Simulation summary

compound  symmetry  theory  largest paramagnetic-state d-shell local moment at long times [μ_B]  largest instantaneous d-shell moment m_inst [μ_B]
NbMn₄In  F4̄3m  PBEsol+DMFT  2.981  3.332